Task: estimate the PBEsol on HSE06 geometries result for the Pt(Zn) defect in wurtzite zinc oxide (P6_3mc, No. 186) (charge -1, spin 1/2, about Cs symmetry, nucleus: Pt with 3 O at 2.04 to 2.29 Å and 2 Zn at 2.67 to 2.68 Å, part of the defect and with the most spin) (remark: transition-metal guests' couplings missed their lab check; much of the isotropic part may be the PAW potential's error; the orbital term is left out, and may be large).
Answer: isotropic hfcc for ¹⁹⁵Pt 3582 MHz

Task: estimate the HSE06 result for Pt on Ti's site in rutile TiO2 (P42/mnm) (charge +1, spin 1/2, about C1 symmetry, nucleus: Pt with 6 O at 1.90 to 1.99 Å, part of the defect, 1.9 Å from the atom with the most spin) (remark: transition-metal guests' couplings missed their lab check; much of the isotropic part may be the PAW potential's error; the orbital term is left out, and may be large).
Answer: isotropic hfcc for ¹⁹⁵Pt -532 MHz

Q: What does HSE06 give for Pt on Si's site in 4H-SiC (P63mc) (4H polytype, charge +1, spin 1/2, on the hexagonal site of Si, about Cs symmetry, nucleus: Pt with 4 C at 2.01 to 2.07 Å, part of the defect and with the most spin) (remark: transition-metal guests' couplings missed their lab check; much of the isotropic part may be the PAW potential's error; the orbital term is left out, and may be large)?
A: The isotropic hfcc for ¹⁹⁵Pt is -632 MHz.